compound & system & functional & remark & ²⁷Al Fermi contact coupling A_iso [MHz] & ²⁷Al anisotropic hyperfine constant b (A∥ = a + 2b) [MHz] \\
\hline
2H-AlN & Ca_{Al}–Mg_{Al} pair, charge +1, spin 3/2, about Cs symmetry, nucleus: Al with 4 N at 1.86 to 1.90 Å, 5.24 Å from the atom with the most spin, mean of 2 alike & r²SCAN on HSE06 geometries & a state with opposed spins is lower; the ground state is unsure; the isotropic part lacks core polarization & -8.50 & 0.22 \\